First-principles data

formula  space group  case  theory  remark  result
GaN  -  Pb-for-Ga substitution, defect charge of +1  HSE06 (partly with r²SCAN force constants) + T-matrix  not checked against measurements; the defect's scattering is probably a little low; a charged defect's resonance can depend on the cell's size; from a small supercell, whose images affect the defect strongly  first (lowest) phonon-scattering resonance frequency, from phase shifts, whether sharp or broad 2.9 THz
monoclinic ZrO₂  P2₁/c  Ga-for-Zr substitution neighboring a C-for-O substitution, charge 0, spin 1/2, on the O site with 3 Zr at a mean 2.09 Å, about C1 symmetry, nucleus: Ga with 3 O at 1.86 to 1.99 Å and 1 C at 1.92 Å, part of the defect, 1.92 Å from the atom with the most spin  PBEsol on HSE06 geometries  this charge is never the stable one  ⁶⁹Ga quadrupole coupling constant -51.8 MHz; spin-up minus spin-down electron count in the atom's Voronoi cell 0.007 electrons
amorphous Ga-Zn-O with Ga:Zn = 1:2  -  Ga atom (with a share of the trapped electrons; neighbours O at 1.90, 1.93 and 1.98 Å; nearest metal Zn at 2.46 Å; 1.5 Å from the defect) at an O vacancy (charge 0; the missing O was bonded to 1 Ga and 2 Zn; nearest metals Ga at 1.5 Å, Zn at 1.5 Å, Zn at 1.9 Å, Ga at 3.0 Å and Zn at 3.3 Å)  r²SCAN  a learned potential made the glass  sphere-projected s population difference for the same atom (defective minus defect-free) 0.12
Ir atom dissolved interstitially in amorphous La₂O₃  -  averaged over the lowest-energy site in each cell  r²SCAN+rVV10 on r²SCAN geometries  not checked against measurements; a learned potential made the glass; charge or spin leaves the guest in some cells; an electronic state is unsure  (0/-) defect level above the top of the valence band 2.56 eV
gas-phase dissociative electron attachment e⁻ + InCpCl2 → InCpCl⁻ + Cl  -  -  B2GP-PLYP-D3(BJ)//ωB97X-D3(BJ)  not checked against measurements  thermochemical onset at 0 K 0.49 eV
C  Fd-3m  Ge on C's site next to Mg on C's site, charge -1, spin 1/2, about Cs symmetry, nucleus: C with 4 C at 1.49 to 1.58 Å, 2.24 Å from the atom with the most spin, mean of 2 alike  HSE  -  A_iso(¹³C) 35.8 MHz; axial component b of the carbon-13 hyperfine tensor (A∥ = a + 2b) 1.55 MHz; spin-up minus spin-down electron count in the atom's Voronoi cell 0.019 electrons; PAW-sphere s spin population of the atom 0.005 electrons; p-orbital spin population in the atom's PAW sphere 0.006 electrons
non-polar orthorhombic (Pbcn) HfO2 with Sn on 6.25% of the cation sites  -  clamped to the polar phase's (001) plane at -2% biaxial strain, in its own lowest orientation, one quasi-random Hf30Sn2O64 cell  r²SCAN  not checked against measurements  smallest pseudocubic lattice constant 4.927 Å; intermediate edge length of the pseudocubic cell 5.150 Å; pseudocubic long-axis length 5.742 Å
Hf₀.₅Zr₀.₅O₂:Al,F (Pbcn, Al cation fraction 6.25%, F anion fraction 3.12%)  -  fully relaxed Hf₁₅Zr₁₅Al₂O₆₂F₂ supercell, one special quasi-random structure  r²SCAN  not checked against measurements  relative energy with respect to the ferroelectric Pca2_1 phase 22.6 meV per formula unit